{"compound": "amorphous mixed oxide of indium, gallium and zinc in the atomic proportions 10:1:1", "system": "O atom (bonded to 2 In and 1 Ga at 1.86 to 2.15 Å), melt-quench model no. 2, without defects", "method": "LAK on r2SCAN geometries", "remark": "such values missed their lab check; a learned potential made the glass", "¹⁷O quadrupolar coupling constant C_Q [MHz]": 3.81}
{"compound": "amorphous In-Ga-Zn oxide (In:Ga:Zn = 1:2:1)", "system": "Zn atom (bonded to 4 O at 1.93 to 2.00 Å), defect-free, quenched sample 4", "method": "DFT-r2SCAN", "remark": "such values missed their lab check; a learned potential made the glass", "electric quadrupole interaction constant C_Q(⁶⁷Zn) [MHz]": 27.9, "quadrupolar asymmetry parameter η_Q": 0.52}
{"compound": "H-covered Si0.5Ge0.5(001)-2×1, strained to the lattice of Si (−2.0%)", "system": "reaction SiH4(g) + H* → SiH3* + H2(g) (exchange with a surface group; the molecule's Si atom gives one of its own H atoms to the leaving group, and takes the surface's) at a surface Si atom, 2.36 nm² cell", "method": "HSE06-D3(BJ)//r2SCAN+rVV10", "remark": "not checked against measurements; one random arrangement of the alloy", "binding energy before reaction (negative if bound) [eV]": -0.31, "reaction energy with both reactants and products at infinite separation [eV]": -0.29, "energy of reaction from isolated reactants to adsorbed products, before any product desorbs [eV]": -0.35, "E_des of the gaseous product [eV]": 0.06}
{"compound": "an isolated pair of neutral Al and Ru atoms", "system": "lowest electronic state found, spin-unrestricted", "method": "scalar-relativistic r2SCAN", "net number of unpaired electrons at 0.5 Å": 1, "net number of unpaired electrons at 0.6 Å": 1, "net number of unpaired electrons at 0.8 Å": 1, "net number of unpaired electrons at 0.9 Å": 1, "net number of unpaired electrons at 1 Å": 1, "net number of unpaired electrons at 1.1 Å": 1}